ZrPd2Cd (Fm-3m) by TM => enthalpy of formation -0.58 eV/atom
BaZnOSe (Cmcm) by AM05 => lowest optical phonon frequency at Γ (imaginary shown as negative) 60.88 cm⁻¹
PbSi3Ge4 (P3m1) by r²SCAN => volume per atom 23.6 A^3/atom
V$_3$MgN (Pm-3m) by SevenNet-0 (machine-learned potential) => K$_0$ 241 GPa
chalcopyrite CuGaSe2 (I-42d) by GGA-PBEsol => lowest optical phonon frequency at Γ (imaginary shown as negative) 63.24 cm⁻¹, average lattice thermal conductivity at 300 K 9.393 W/(m·K), phonon thermal conductivity perpendicular to the c-axis at 300 K 9.371 W/(m·K), lattice thermal conductivity κ$_L$ along c at 300 K 9.436 W/(m·K), directionally averaged lattice thermal conductivity at 300 K without isotope scattering 9.505 W/(m·K)
Cd2Hg2STe3 (Pmm2) by GGA-PBEsol (remark: without LO-TO splitting) => highest phonon wavenumber at q = 0 (without LO–TO splitting) 233 cm⁻¹
HfSn3S7Se (R3m) by PET-OMat-S (machine-learned potential) => K$_0$ 36 GPa
AgNaH$_3$ (I4/mmm) by r²SCAN => volume per atom 10.4 A^3/atom
VMgBr$_4$ (P2/m) by LDA => magnetization M 0.50 μB/atom
Al$_3$GaPSb$_3$ (Cm) by PET-OMat-S (machine-learned potential) => K$_0$ 53 GPa
Nb$_2$PbSrO$_8$ (C2/m) by r²SCAN => lowest optical phonon frequency at Γ (imaginary shown as negative) 61.16 cm⁻¹
Au$_5$Y (F-43m) by MS1 => volume per atom 18.9 A^3/atom